ωB97M-V//ωB97X-D3(BJ) predicts that the gas-phase dissociative ionization e⁻ + Sn(CH2SiMe3)Cl3 → SnCl3⁺ + CH2SiMe3 + 2 e⁻ (remark: not checked against measurements) has a thermodynamic threshold (T = 0 K) of 11.70 eV.

transition-state theory on optB88-vdW//r2SCAN+rVV10 predicts that the reaction Mo(NtBu)2(NMe2)2 → Mo(NtBu)(NMe2)2* + NtBu* (Mo(NtBu)2(NMe2)2 = bis(tert-butylimido)bis(dimethylamido)molybdenum) at a full inhibitor layer of butanethiol (bound by BuSH → C4H9S* + ½ H2; 5.9 per nm²), less one molecule per cell, on bare Mo(110) (1.54 nm² cell, gas at 10 Pa) (remark: not checked against measurements; a surface atom is drawn up, over an unknown barrier; from a constrained structure, not a true saddle; its electronic state is in doubt; with estimated vibrations) has a log10[k(250 °C)/s⁻¹] for the adsorbed precursor state reacting of -50.9.

DFT (r2SCAN) gives an O vacancy in a stack of amorphous HfO2 between TaN(001) electrodes with 4.8 more O per nm² (8.1 Å from the electrode's outer plane at interface 2, in the amorphous HfO2, at a site bonded to 3 Hf, 8.0×10¹³ per cm²) (remark: one site in one model; only metastable here; includes a wider rearrangement of the stack; not checked against measurements) a formation energy with the electron reservoir at the electrode Fermi level and O₂ molecules as the atomic reservoir of 5.87 eV, a ΔE_scav for O from this site into a N vacancy already present in the electrode (< 0 favourable) of 3.96 eV and an energy to move O from this site to the nearer interface (negative if favorable) of 3.01 eV.

PBEsol on r2SCAN+rVV10 geometries predicts that (Sc, F) co-doped anatase TiO₂ (1 Sc_Ti + 1 F_O in 16 f.u.) (lowest-energy config. found, stress = 0, s.g. Pmm2, ideal-anatase axes a ≤ b) (remark: this method missed its lab check) has an a-axis high-frequency permittivity ε_∞ of 6.38, an ε_∞ (E ∥ b) of 6.63 and an ε_∞ (E ∥ c) of 6.01.